{"formula": "MgZnO2 (Pmc21) with Zr on 12.5% of the Mg sites (2.6×10²¹ cm⁻³)", "case": "ordered alloy, periodic array of neutral dopants, at the undoped r2SCAN lattice, site symmetry m, no spin-orbit coupling", "xc": "r²SCAN", "remark": "not checked against measurements; the host is distorted throughout the cell; another form is close in energy, and other methods may prefer it", "centroid of the Zr d resonance in the conduction band with respect to the VBM [eV]": 5.79, "onset of the Zr d band within the conduction band, measured from the valence band top [eV]": 4.76, "upper edge of the zirconium d resonance in the conduction band with respect to the valence-band maximum [eV]": 7.31, "fractional occupancy f of the Zr d resonance in the conduction band [%]": 0.0, "proportion of the zirconium d level in the conduction band residing on zirconium [%]": 50}